| Formula | Symmetry | Functional | Remark | Result |
|---|---|---|---|---|
| NdCuOSe | P4/nmm | HSE | 4f levels left out | calculated band gap 2.54 eV |
| domeykite (tricopper arsenide) | - | r²SCAN | metallic, and in good metals electrons carry most of the heat | bulk/shear modulus ratio 2.69; P-wave velocity VP 4.58 km s⁻¹; transverse sound velocity 2.28 km s⁻¹; Debye velocity 2.56 km s⁻¹; θD 319 K; κ_min 0.89 W/m·K |
| (NH4)2SnF6 | P-3m1 | r2SCAN+rVV10 | - | convex hull distance ΔE_hull 0.0 meV atom⁻¹; E_coh per atom 3.73 eV per atom; mass per unit volume 3.09 g/cm3; formation energy per atom including spin-orbit coupling -1.545 eV per atom |
| Hf2NiPdCu2Al2 | P-4m2 | r²SCAN | - | spectral reflectance R(λ) at 450 nm 37 %; spectral reflectance R(λ) at 550 nm 41 %; spectral reflectance R(λ) at 633 nm 51 %; spectral reflectance R(λ) at 650 nm 53 % |
| RhPt5Cu2 | Pbam | r²SCAN | - | density of states at the Fermi level with spin-orbit coupling 0.75 per eV per atom; E_coh with spin-orbit coupling 4.95 eV per atom |
| Be2V2O7 | C2/c | r²SCAN | - | energy separation ΔE to the next valence band 0.00 eV |
| MnCmGeO5 | P-1, no. 2 | r2SCAN+U | - | calculated band gap 1.48 eV |
| BaNiCuSb2 | I-4m2, no. 119 | r²SCAN | - | imaginary part of the interband dielectric function at 0.5 eV 18; imaginary part of the interband dielectric function at 0.75 eV 22; imaginary part of the interband dielectric function at 1 eV 31; imaginary part of the interband dielectric function at 1.25 eV 26; imaginary part of the interband dielectric function at 1.5 eV 17; imaginary part of the interband dielectric function at 2 eV 9.5 |
| TiNbP | Pnma, no. 62 | r²SCAN | - | NN Nb–P separation 2.49 Å; NN Ti–P separation 2.58 Å |
| Pu7SbBr12 | R-3, no. 148 | r2SCAN+U | - | magnitude of the Pu spin magnetic moment with spin-orbit coupling 5.29 μ_B; net spin magnetisation including spin-orbit coupling 40.08 μB per formula unit |
| Mg2ZrIn | P4/mmm, no. 123 | r²SCAN | - | unscreened free-carrier plasma energy ħω_p 4.03 eV; energy of the lowest-lying plasmon 13.16 eV; solar-weighted absorptance of an optically thick sample 47 %; visible transmittance T_vis at a film thickness of 10 nm 29 %; width of the hyperbolic region 0.00 eV; mean imaginary part of the interband dielectric function from 800 to 2500 nm 23 |
| MoIr2Ge3 | Pmc2_1, no. 26 | r²SCAN | - | density of states at the Fermi level with spin-orbit coupling 0.71 per eV per atom |